Calculated properties

At the r²SCAN level, Ca2RuIrO6 (space group C2/m) shows a TDDFT absorption depth at 30.4 nm of 11.7 nm, a TDDFT absorption depth at 58.4 nm of 7.5 nm, a TDDFT reflectance at 30.4 nm of 3.82 % and a TDDFT reflectance at 58.4 nm of 8.6 %.
According to r2SCAN, from the optical spectrum, GeNbRh (space group #62) has a free-carrier plasma energy of 1.63 eV.
At the r2SCAN+rVV10 level, the InS₃Sn (112̄3) surface (space group #148) shows a specific surface energy of 0.30 J/m^2.
At the r²SCAN level, SrNiAl4 (space group Pmma) shows a formation energy per atom of -0.42 eV per atom.
According to r²SCAN, the B₂GeTa₅ (001) surface (space group #140) has a specific surface energy of 2.66 J/m^2.
At the PBEsol level, the AlIn₂N₃ (310) surface (space group #36) shows a specific surface energy of 1.64 J/m^2.
At the Boltzmann equation in r2SCAN+U, with Mg's mass set to 240 level, MgMo₂O₄ (space group #227) (temperature: 300, mass of: Mg, mass: 240.0) (remark: without scattering by spins) shows an average lattice thermal conductivity at room temperature (BTE, r2SCAN+U) with the atomic mass of one element changed of 18.62 W/(m K), a κL along the highest-κL direction with one element's mass modified (BTE, r²SCAN+U, 300 K) of 18.62 W/(m K), a r2SCAN+U BTE phonon thermal conductivity κph in the direction of poorest heat conduction at room temperature, with one element's atomic mass changed of 18.62 W/(m K), a κL,max/κL,min at room temperature with the mass of one element modified (r²SCAN+U, BTE) of 1.00, a r2SCAN+U BTE mean phonon thermal conductivity κph at room temperature with no isotope disorder and the mass of one element substituted of 20.38 W/(m K) and a κ_lat(300 K) along the a axis from the BTE with r2SCAN+U force constants and mass substitution on one element of 18.62 W/(m K).
According to G0W0 from r2SCAN, Hf₃MgN₄ (space group #139) has a G0W0 electron lifetime at 2 eV of 7.7 fs, an inelastic mean free path of electrons at 2 eV from one-shot GW of 5.8 nm, an inelastic mean free path of electrons at 5 eV from one-shot GW of 1.1 nm, a G0W0 hole lifetime at 2 eV of 4.0 fs and a hot-hole inelastic mean free path λh at 2 eV from one-shot GW of 3.11 nm.